DFT results

monoclinic Cs2Np2O7 (space group #12)
functional: r2SCAN shifted to the HSE06 gap
refractive index in the long-wavelength limit: 1.90
ε∞: 3.62
optical constant n at 589 nm: 1.95
birefringence Δn at long wavelengths: 0.125
birefringence at 589 nm: 0.145
Abbe number Vd: 23